Calculated properties

1. InYAl4N6 in Cm: GGA-PBE (remark: doubtful: it includes the strain energy of another functional's geometry) ΔE_f -1.1 eV per atom
2. Ta2Nb3VN6 in P3m1, P3m1 order with 5% unlike pairs: BLYP (remark: doubtful: it includes the strain energy of another functional's geometry) ΔE_f -1.2 eV per atom
3. GeSiC2 in No. 25: GGA-PBE (remark: doubtful: it includes the strain energy of another functional's geometry) ΔE_f 0.7 eV per atom
4. SrGa2ZrO6 in R32: GGA-PBE (remark: doubtful: it includes the strain energy of another functional's geometry) ΔE_f -2.5 eV per atom